Calculated properties

According to PBEsol on HSE06 geometries, the Hf$_\text{Y}$-Hf$_\text{Y}$ associate in cubic yttrium oxide (charge -1, spin 1/2, on the Y site with 6 O at a mean 2.28 Å and the Y site with 6 O at a mean 2.28 Å, about C1 symmetry, nucleus: Hf with 6 O at 2.01 to 2.20 Å, part of the defect, 3.45 Å from the atom with the most spin) has a net spin within the atom's Voronoi cell of 0.002 electrons. At the DD-PBE0 on HSE06 geometries level, the Au$_\text{Si}$-Sn$_\text{Si}$ associate in silicon-I (charge 0, spin 1/2, about Cs symmetry, nucleus: Si with 3 Si at 2.32 to 2.36 Å and 1 Au at 2.36 Å, 4.13 Å from the atom with the most spin) shows a net spin within the atom's Voronoi cell of 0.004 electrons. At the hybrid DFT (HSE06) level, Al on Si's site next to S on O's site in α-quartz SiO2 in P3221 (charge 0, spin 1/2, about C1 symmetry, nucleus: Si with 3 O at 1.59 to 1.60 Å and 1 S at 2.12 Å, 2.12 Å from the atom with the most spin) shows a net spin within the atom's Voronoi cell of 0.007 electrons, a N$_{s}$↑ − N$_{s}$↓ in the atom's PAW sphere of -0.003 electrons, a N$_{p}$↑ − N$_{p}$↓ in the atom's PAW sphere of -0.005 electrons and a d-orbital spin population in the atom's PAW sphere of 0.001 electrons. At the DD-PBE0 on HSE06 geometries level, the B$_\text{C}$-F$_\text{i}$ associate in 4H-silicon carbide (4H polytype, charge -1, spin 1/2, on the quasi-cubic site of C, about Cs symmetry, nucleus: Si with 1 F at 1.88 Å, 3 C at 1.88 to 1.94 Å and 1 B at 2.03 Å, 2.03 Å from the atom with the most spin, mean of 2 alike) (remark: this charge is never the stable one) shows a net spin within the atom's Voronoi cell of 0.058 electrons.